When PbSnSSe (R3m) is calculated with MACE-MPA-0 (machine-learned potential), the energy of formation is -0.49 eV per atom.
We ran r2SCAN+SOC on Ru₃NbGe₂ (P4/mmm, No. 123) and found that its energy of formation is -0.25 eV per atom.
We ran PBEsol on ReMn₃Sr₄Si₄ (I4̄2m, No. 121) and found that its energy of formation is -0.29 eV per atom.
When ScGa3Al3N7 (Cm) is calculated with MS0 (remark: doubtful: it includes the strain energy of another functional's geometry), the energy of formation is -1.10 eV per atom.
We ran r2SCAN on TiTa₃P₄ (C2, No. 5) and found that its energy of formation is -1.03 eV per atom.
When Ga₂Rh₃V (P4/mmm, No. 123) is calculated with r2SCAN, the energy of formation is -0.62 eV per atom.
When Al₂Y₆O (Fm3̄m, No. 225) is calculated with r2SCAN, the energy of formation is -0.89 eV per atom.
When MgSn2Pb2Se5 (Cm) is calculated with SevenNet-l3i5 (machine-learned potential), the energy of formation is -0.62 eV per atom.
When PtCoFe₄Ni₆ (P1, No. 1) is calculated with r2SCAN, the energy of formation is -0.09 eV per atom.
We ran PBEsol on NiPd5Sn8 (P1) and found that its energy of formation is -0.47 eV per atom.
When Zn₃Mg₃S₅Se (Cm, No. 8) is calculated with HSE06, the energy of formation is -1.25 eV per atom.
In the lab, Ba2SiO4 (Pnma) shows a formation enthalpy of -3.383 eV/atom (298 K). When orthorhombic Ba₂SiO₄ is calculated with MS-PBEl (remark: doubtful: it includes the strain energy of another functional's geometry), the energy of formation is -2.98 eV per atom.
We ran r2SCAN on Nb2Ir2In (P4/mbm) and found that its energy of formation is -0.48 eV per atom.
We ran r2SCAN+SOC on La3Pd2CuIn3 (P-62m) (remark: doubtful: it includes the strain energy of another functional's geometry) and found that its energy of formation is -0.77 eV per atom.
When MoW₄S₆Te₄ (Cm, No. 8) is calculated with r2SCAN+D3(BJ), the energy of formation is -0.63 eV per atom.
We ran vdW-DF2 on Pd₄Fe₁₀CrV (Cmmm, No. 65) (remark: doubtful: it includes the strain energy of another functional's geometry) and found that its energy of formation is 0.12 eV per atom.
We ran r2SCAN on Rh₄Y₃CeP₄ (C2, No. 5) and found that its energy of formation is -1.40 eV per atom.
We ran MACE-MPA-0 (machine-learned potential) on Al₃CuCo₂ (P4/mmm, No. 123) and found that its energy of formation is -0.48 eV per atom.
When AlCuSeTe (Cc, No. 9) is calculated with HSE06 (remark: doubtful: it includes the strain energy of another functional's geometry), the energy of formation is -0.65 eV per atom.
We ran HSE06 on Sc4ZrRu5 (P4/mmm) (remark: doubtful: it includes the strain energy of another functional's geometry) and found that its energy of formation is -0.76 eV per atom.
When Al₃PdMg₃Ge₂ (P6̄2m, No. 189) is calculated with WC (remark: doubtful: it includes the strain energy of another functional's geometry), the energy of formation is -0.39 eV per atom.
When BiHfCa₂O₆ (C2/m, No. 12) is calculated with r2SCAN, the energy of formation is -2.79 eV per atom.
We ran rev-vdW-DF2 on Mg₈CaSrGe₆ (I4/mmm, No. 139) (remark: doubtful: it includes the strain energy of another functional's geometry) and found that its energy of formation is -0.32 eV per atom.
We ran MACE-MPA-0 (machine-learned potential) on Y2IrAuC (P4/mmm) and found that its energy of formation is -0.71 eV per atom.
When Ba4ZnAg3Pb4 (Imm2) is calculated with r2SCAN (remark: doubtful: it includes the strain energy of another functional's geometry), the energy of formation is -0.48 eV per atom.
When CaAs (P6̄2m, No. 189) is calculated with r2SCAN, the energy of formation is -1.29 eV per atom.
When β-RuP4 (P-1) is calculated with r2SCAN+rVV10 (remark: doubtful: it includes the strain energy of another functional's geometry), the energy of formation is -0.54 eV per atom.
We ran HSE06+D3(BJ) on InSbTe₂S (Cm, No. 8) and found that its energy of formation is -0.31 eV per atom.
We ran PBEsol on CuMnZr₂ (P4/mmm, No. 123) and found that its energy of formation is -0.13 eV per atom.
We ran rev-vdW-DF2 on a two-dimensional structure of CuCN₂ (Cmcm, No. 63) (1 layer) and found that its energy of formation is 0.40 eV per atom.
When Al₂NiRh (P4/mmm, No. 123) is calculated with r2SCAN+rVV10, the energy of formation is -0.86 eV per atom.
We ran HSE06 on PbCd3Se3S (Cm) and found that its energy of formation is -0.65 eV per atom.